{"formula": "TaHf₇N₄", "sg": "P3m1", "case": "ε_biax = +1.6% in the (0001) plane, all other strains zero", "xc": "r2SCAN", "computed band gap [eV]": 0.00}
{"formula": "Sr₂ScAgO₆", "sg": "Fm3̄m", "xc": "HSE06", "computed band gap [eV]": 1.86}
{"formula": "GeSe₂", "sg": "P2₁/c", "case": "in the unit cell of SiSe₂", "xc": "GW (G₀W₀@r2SCAN)", "computed band gap [eV]": 2.78, "lab value": "unstrained GeSe2 (amorphous, glass): optical gap 2.24 eV (approximate)"}
{"formula": "C₁₇H₁₅NO₄", "sg": "P1", "case": "+1% (001) biaxial strain", "xc": "B3LYP", "computed band gap [eV]": 3.69}
{"formula": "CsLuCl₂Br₂", "sg": "R3m", "xc": "AM05", "computed band gap [eV]": 4.20}
{"formula": "CdMoN₂", "sg": "P6₃mc", "case": "in the unit cell of ZnMoN₂", "xc": "SCAN", "computed band gap [eV]": 0.00}
{"formula": "TaPd", "sg": "P4/nmm", "case": "-2% uniaxial strain along [100]", "xc": "LDA", "computed band gap [eV]": 0.00}
{"formula": "TaW₃Mo₄Ru₄Pt₄", "sg": "Immm", "case": "-4.5% (001) biaxial strain", "xc": "MVS", "computed band gap [eV]": 0.00}